Computed values

Task: estimate the r²SCAN+rVV10 result for BaIn2Te2S2 (Cccm, No. 66) (temperature: 600 K).
Answer: median speed of heat-carrying phonons along the highest-κ direction 1.4 km/s and median τph (heat carriers, highest-κ direction) 5.2 ps

Q: What does r2SCAN meta-GGA give for CeMnAsO (P4/nmm) (at 600 K)?
A: The median velocity of phonons carrying heat along the worst-conducting direction is 1.7 km/s and the median lifetime of the phonons responsible for heat conduction along the hardest heat-flow direction is 25 ps.